Computed values

Task: estimate the r2SCAN result for Ag6CdGa [P4/mmm].
Answer: volumetric mass density 9.88 g/cm3, energy above the lowest-energy combination of other phases 17 meV per atom, E_coh 2.66 eV atom⁻¹ and electronic DOS g(EF) 0.29 per eV per atom

Task: estimate the r2SCAN result for Na6Ca3U2O12 [C2, No. 5].
Answer: magnetic moment per atom 0.00 μ_B/atom

Task: estimate the r²SCAN+rVV10 result for RbK2Ag3P2 [R-3m, No. 166].
Answer: κL along the highest-κ direction at 300 K (r2SCAN, BTE) 1.32 W/m·K

Q: What does r2SCAN give for SrCu4P3 [P4/mmm]?
A: The ρ(300 K) for 8 nm × 8 nm wire from r2SCAN is 40.8 μΩ·cm.